First-principles data

| Compound | Space group | Functional | Result |
|---|---|---|---|
| Y4PdAl | No. 216 | r²SCAN | permittivity at 633 nm (ε1) -2.7; permittivity at 633 nm (ε2) 19 |
| CsAgO | No. 139 | r2SCAN+rVV10 | field gradient Vzz (Cs) -10.6 ×10²¹ V/m²; field gradient's asymmetry (Cs) 0.87; quadrupole coupling size (Cs) 0.882 MHz; highest NQR line (Cs) 0.174 MHz; field gradient Vzz (Ag) -23.4 ×10²¹ V/m²; field gradient's asymmetry (Ag) 0.15 |
| Y2CF2 | No. 164 | r2SCAN shifted to the HSE06 gap | refractive index at long wavelengths 2.46; electronic permittivity 6.06; refractive index at 589 nm 3.04; birefringence at long wavelengths 0.231; birefringence at 589 nm 0.762; onset of direct absorption at 1 per μm 2.15 eV |
| Mn2NiPt9 | No. 123 | r²SCAN | volume 14.8 Å³ per atom |
| Na2ScF5 | Cmcm | r2SCAN shifted to the HSE06 gap | onset of direct absorption at 1 per μm 9.09 eV; calculated onset above band gap 0.31 eV; onset of direct absorption at 10 per μm 9.18 eV; direct absorption at 589 nm 0.00 per μm; efficiency of an ideal solar cell 0.5 μm thick by direct absorption 0.0 % |
| CsPt2S3 | No. 166 | r2SCAN+rVV10 shifted to the HSE06 gap | calculated onset above band gap 0.04 eV; onset of direct absorption at 10 per μm 2.54 eV; direct absorption at 589 nm 0.00 per μm; efficiency of an ideal solar cell 0.5 μm thick by direct absorption 17.5 % |
| Li4Au2PbSn | No. 115 | r²SCAN | nearest neighbours (Au–Sn) 2.78 Å; nearest neighbours (Li–Au) 2.78 Å; nearest neighbours (Li–Li) 2.81 Å; nearest neighbours (Li–Pb) 2.87 Å |
| C5H4CuNS | No. 15 | r2SCAN+rVV10 | electrons per atom (filled shells, N 2p) 3.3; band centre from the valence band top (filled shells, N 2p) -5.75 eV; electrons per atom (filled shells, H 1s) 0.6; band centre from the valence band top (filled shells, H 1s) -7.29 eV; electrons per atom (filled shells, Cu 3d) 9.7; band centre from the valence band top (filled shells, Cu 3d) -1.77 eV |